Calculated properties

According to AM05, L10 PdCu (P4/mmm) has a density of states within about 0.2 eV of the Fermi level of 0.999 states/eV per atom and a mean Fermi velocity of 2.995 10⁵ m/s.

According to r²SCAN, Ba3HfTi2O9 (No. 164) has a mean electron mass of 0.70 m_e.

At the HSE06 level, MgCdHg2Se4 (I-42m) (-1.6% uniaxial strain along [100]) shows a lattice constant c of 12.25 Å, a density of 6.228 g/cm³, a mean distance to the nearest neighbour of 2.612 Å, a shortest distance from Mg to its first shell of neighbours of 2.581 Å, a longest distance from Mg to its first shell of neighbours of 2.581 Å and a mean transverse strain of 0.666 %.

According to AM05, C15 Cr2Zr (No. 227) has a density of states within about 0.2 eV of the Fermi level of 0.680 states/eV per atom.

At the GGA-PBEsol level, Sb4GaPAs4 (No. 160) shows a density of 4.948 g/cm³, a mean distance to the nearest neighbour of 2.592 Å, a lattice constant a of 3.879 Å, a lattice constant c of 68.58 Å and a mean distance from the Sb site to its 4 nearest neighbours of 2.864 Å.

At the GGA-PBEsol level, TiPdRhGa (No. 119) shows a density of states within about 0.2 eV of the Fermi level of 0.509 states/eV per atom, a mean Fermi velocity of 2.222 10⁵ m/s, a shear modulus (Hill average) of 68.88 GPa, a Young's modulus (Hill average) of 185.4 GPa, an elastic constant C11 of 243.7 GPa and an elastic constant C12 of 189.6 GPa.

At the r2SCAN+rVV10 level, CdAg2TiS4 (No. 82) shows a volume of 23 Å³/atom.

At the PET-OMAD-S (machine-learned potential) level, Sc2TeSe (No. 187) (+4.5% uniaxial strain along [0001]) shows a volume of 22 Å³/atom.

According to PET-OMAD-S (machine-learned potential), WNbGeSi3 (No. 8) has a shear modulus (Hill average) of 133.6 GPa, a Young's modulus (Hill average) of 321.0 GPa, a Poisson's ratio (Hill average) of 0.202, a longitudinal speed of sound in a polycrystal of 6.516 km/s, a transverse speed of sound in a polycrystal of 3.984 km/s and an elastic Debye temperature of 540.1 K.

According to MACE-MPA-0 (machine-learned potential), AgSc2AsSe2 (No. 119) (+3% uniaxial strain along [100]) has a volume of 29 Å³/atom.

At the r²SCAN level, OsPdBi (No. 216) shows a volume of 20 Å³/atom.

At the r²SCAN level, Eu2Cu2SiGe (No. 187) (remark: without LO-TO splitting) shows a top optical phonon of 293 cm-1.

According to PET-OMat-S (machine-learned potential), MgZnPb2As4 (No. 82) (-1.2% uniaxial strain along [100]) has a volume of 29 Å³/atom.

At the SOGGA level, InGa2Al3As4Sb2 (No. 8) shows an energy of formation of -0.2 eV/atom.

At the optPBE-vdW level, ScNiMg (No. 189) shows a volume of 18 Å³/atom.

At the r²SCAN level, TiMo2Cu (No. 216) (remark: doubtful) shows an electron-phonon coupling constant λ of 1.034 and an electrons' mean free path at 300 K of 1.479 nm.